{"compound": "SiH3Cl* → SiH3* + Cl* on TaSi2(10-12), Si-terminated, 7.9 CH3 nm⁻² precoverage", "system": "1.53 nm² of surface per periodic cell", "method": "optB88-vdW//rev-vdW-DF2", "remark": "the same calculation in rev-vdW-DF2 missed its lab check on clean surfaces' barriers; the surface itself rearranges; an adsorbed state may be short-lived; it may split as it lands; the layer has a lower arrangement that the search missed; the barrier may be far too high, as the path may not begin at the reactant's lowest pose; the saddle has no imaginary mode on a rigid slab; further bonds break past the saddle", "activation energy from the adsorbed reactant [eV]": 0.92}
{"compound": "surface reaction CH3CCH3_ads → CH3CCH2_ads + H_ads on NiSi(010) terminated by both Ni and Si atoms (axis convention b < a < c)", "method": "optB88-vdW//rev-vdW-DF2", "remark": "the same calculation in rev-vdW-DF2 missed its lab check; the barrier may be too low, as DFT didn't follow the whole path", "activation energy from the adsorbed reactant [eV]": 1.01}
{"compound": "CH3CH2I(ads) → CH2CH2I(ads) + H(ads) on Ir(111) at a CO precoverage of 7.8 nm⁻²", "system": "1.03 nm² of surface per periodic cell", "method": "RPBE//rev-vdW-DF2", "remark": "the layer rearranges into a higher form than its reference, and a lower one may exist; the barrier may be too high, as the path starts above the reactants' lowest state; the reactant is unbound in this method, so this means little", "activation energy from the adsorbed reactant [eV]": 2.41}
{"compound": "CH3CH2CHCH2* → CH3CHCHCH2* + H* on Rh(100)", "method": "optB88-vdW//rev-vdW-DF2", "remark": "the same calculation in rev-vdW-DF2 missed its lab check", "activation energy from the adsorbed reactant [eV]": 0.24, "apparent activation energy relative to the gas-phase reactant [eV]": -1.28}
{"compound": "the reaction AlH(CH3)2* → AlH(CH3)* + CH3* on Al/Ni-terminated NiAl(110) precovered with 1.2 iPr-amd per nm²", "system": "1.64 nm² cell, iPr-amd: N,N'-diisopropylacetamidinate", "method": "RPBE//rev-vdW-DF2", "activation energy from the adsorbed reactant [eV]": 0.60, "reverse E_a relative to isolated adsorbed products [eV]": 0.34, "apparent activation energy relative to the gas-phase reactant [eV]": -0.02}
{"compound": "H transfer to the surface (SiH3N(CH3)2* → SiH2N(CH3)2* + H*) on the Si-terminated Mo3Si(110) slab with a preadsorbed F layer of 14.8 atoms nm⁻²", "system": "1.35 nm² of surface per periodic cell", "method": "rev-vdW-DF2", "remark": "this method missed its lab check on clean surfaces' barriers; the surface itself rearranges; the layer rearranges into a lower form than its reference; an adsorbed state may be short-lived; it may split as it lands; counts from the reactant's rearranged layer; the top may be too high, as its layer is in a higher form than the reactant's; may include a further rebuilding of the surface; the saddle is mainly another motion than the bond's breaking", "activation energy from the adsorbed reactant [eV]": 0.83}
{"compound": "reaction Mo(PhEt)2* → Mo(PhEt)* + PhEt* on Mo(110) precovered with 9.1 CO per nm²", "system": "1.75 nm² cell, PhEt: ethylbenzene", "method": "RPBE//rev-vdW-DF2", "remark": "includes a transfer of charge that depends on the cell, and is probably overstated; the path may rise further; only an estimate, as no saddle converged", "activation energy from the adsorbed reactant [eV]": 3.80}
{"compound": "reaction Ru(EtCp)(dmpd)* → Ru(EtCp)* + dmpd* on Ru(10-15)", "system": "dmpd: 2,4-dimethylpentadienyl", "method": "optB88-vdW//rev-vdW-DF2", "remark": "the same calculation in rev-vdW-DF2 missed its lab check", "activation energy from the adsorbed reactant [eV]": 0.13, "apparent activation energy relative to the gas-phase reactant [eV]": -4.04}
{"compound": "the reaction Al(C2H5)3* → Al(C2H5)2* + C2H5* on Al-terminated RuAl(100) precovered with 11.2 F per nm²", "system": "1.07 nm² cell", "method": "optB88-vdW//rev-vdW-DF2", "remark": "the same calculation in rev-vdW-DF2 missed its lab check on clean surfaces' barriers; the layer rearranges into a higher form than its reference, and a lower one may exist; it may split as it lands", "activation energy from the adsorbed reactant [eV]": 0.06}
{"compound": "surface reaction SiH3Br_ads → SiH2Br_ads + H_ads on C54-type TiSi2(131) terminated by both Si and Ti atoms (axis convention a < b < c)", "method": "r2SCAN+rVV10//rev-vdW-DF2", "remark": "the same calculation in rev-vdW-DF2 missed its lab check; it probably has a faster way to split", "activation energy from the adsorbed reactant [eV]": 0.01, "apparent activation energy relative to the gas-phase reactant [eV]": -1.70}
{"compound": "*SiH2F2 → *SiHF2 + *H on Mo5Si3(110) (Si-terminated)", "method": "RPBE//rev-vdW-DF2", "remark": "the barrier may be too low, as DFT didn't follow the whole path; it probably has a faster way to split", "activation energy from the adsorbed reactant [eV]": 0.02, "apparent activation energy relative to the gas-phase reactant [eV]": -0.54}
{"compound": "the reaction CH3NH* → CH3N* + H* on Pt(111)", "method": "RPBE//rev-vdW-DF2", "activation energy from the adsorbed reactant [eV]": 1.18}
{"compound": "the reaction CH3NH* → CH2NH* + H* on Al/Cu-terminated η2-CuAl(001) (axes b < c < a)", "method": "optB88-vdW//rev-vdW-DF2", "remark": "the same calculation in rev-vdW-DF2 missed its lab check; the saddle is mainly another motion than the bond's breaking", "activation energy from the adsorbed reactant [eV]": 1.18}
{"compound": "reaction AlH3(N(CH3)3)* → AlH2(N(CH3)3)* + H* on Al-terminated θ-CuAl2(001) precovered with 1.1 hfac per nm²", "system": "1.83 nm² cell, hfac: hexafluoroacetylacetonate", "method": "RPBE//rev-vdW-DF2", "activation energy from the adsorbed reactant [eV]": 0.40, "apparent activation energy relative to the gas-phase reactant [eV]": -0.61}
{"compound": "the reaction SiH2I2* → SiHI2* + H* on Si-terminated CoSi2(111) precovered with 3.6 CO per nm²", "system": "1.12 nm² cell", "method": "r2SCAN+rVV10//rev-vdW-DF2", "remark": "the same calculation in rev-vdW-DF2 missed its lab check on clean surfaces' barriers", "activation energy from the adsorbed reactant [eV]": 0.64, "reverse E_a relative to isolated adsorbed products [eV]": 1.44, "apparent activation energy relative to the gas-phase reactant [eV]": 0.07}
{"compound": "*AlH2(CH3) → *AlH(CH3) + *H on Ni2Al3(10-11) (Al-terminated)", "method": "RPBE//rev-vdW-DF2", "activation energy from the adsorbed reactant [eV]": 0.29, "apparent activation energy relative to the gas-phase reactant [eV]": -1.63}
{"compound": "reaction SiH2I2* → SiHI2* + H* on Si-terminated PtSi(011) (axes b < a < c) precovered with 6.3 I per nm²", "system": "1.58 nm² of surface per periodic cell", "method": "optB88-vdW//rev-vdW-DF2", "remark": "the same calculation in rev-vdW-DF2 missed its lab check on clean surfaces' barriers; the surface itself rearranges", "activation energy from the adsorbed reactant [eV]": 2.03, "reverse E_a relative to isolated adsorbed products [eV]": 1.15}
{"compound": "reaction Hf(MeCp)2(NH3)* → Hf(MeCp)(NH3)* + (MeCp)* on Hf/N-terminated HfN(100)", "method": "rev-vdW-DF2", "remark": "this method missed its lab check", "activation energy from the adsorbed reactant [eV]": 0.60}
{"compound": "reaction Al(CH3CH(CH2)CH3)2(Cp)* → Al(CH3CH(CH2)CH3)(Cp)* + CH3CH(CH2)CH3* on Al-terminated D023-ZrAl3(110)", "method": "optB88-vdW//rev-vdW-DF2", "remark": "the same calculation in rev-vdW-DF2 missed its lab check", "activation energy from the adsorbed reactant [eV]": 0.15, "apparent activation energy relative to the gas-phase reactant [eV]": -1.27}